formula  symmetry  system  theory  result
ordered InGaTe0.5S2.5  Cm, monoclinic  -  HSE06+D3(BJ)  volume 23.0 Å³/atom
Cs2K2ZnAs2  R-3m, rhombohedral  at the lattice parameters of Cs2K2ZnSb2  SevenNet-0 (machine-learned potential)  lowest optical phonon at the zone centre (negative if imaginary) 31.34 cm⁻¹
Ti2SiO  R3m, rhombohedral  -  PBEsol+DMFT  largest lasting moment of a d shell in the paramagnet 0.205 μB; largest instantaneous moment of a d shell 1.595 μB; mass enhancement of the quasiparticles 1.227
HfCuSi2  P4/nmm, tetragonal  -  MS-B86bl  energy of formation -0.44 eV/atom